formula, space group, case, functional, remark, result
BrIO₂Y₂, "P4mm, #99", sheared by +6.75% between the [110] and [001] axes, rVV10, -, total energy per atom referenced to zero strain 4.493 meV per atom; tangential stress 0.975 GPa
Ge₃Si₆Sn, "R3m, #160", +1.2% biaxial strain parallel to (0001), r²SCAN, -, total energy per atom referenced to zero strain 3.765 meV per atom; mean in-plane normal stress in the tension-positive convention 2.214 GPa
brookite O₂Ti, -, -1.6% [001] uniaxial strain, PET-OMat-S+D3(BJ) (machine-learned potential), -, total energy per atom referenced to zero strain 1.749 meV per atom; uniaxial tensile stress (negative in compression) -3.162 GPa
C₇Ge₅Ti₂, "R3m, #160", +2.4% biaxial strain parallel to (0001), r²SCAN, -, total energy per atom referenced to zero strain 17.74 meV per atom; mean in-plane normal stress in the tension-positive convention 9.200 GPa
AlGaP₂, "P-4m2, #115", +3% [100] uniaxial strain, GGA-PBEsol, -, total energy per atom referenced to zero strain 6.928 meV per atom; uniaxial tensile stress (negative in compression) 3.663 GPa
AsS₃Zn, "C2/m, #12", +1% biaxial strain parallel to (001), rVV10, -, total energy per atom referenced to zero strain 1.722 meV per atom; mean in-plane normal stress in the tension-positive convention 1.254 GPa
AgAl₃Ti₂, "Cmmm, #65", -0.75% biaxial strain parallel to (010), EAM (force field), doubtful: it relaxed to a cell whose proportions differ from the given one's by over 8%, total energy per atom referenced to zero strain 0.341 meV per atom; mean in-plane normal stress in the tension-positive convention -0.435 GPa
Si7C, P-4m2, -1.6% biaxial strain in the (110) plane, Tersoff (force field), -, total energy per atom referenced to zero strain 5.019 meV per atom; mean in-plane normal stress in the tension-positive convention -2.956 GPa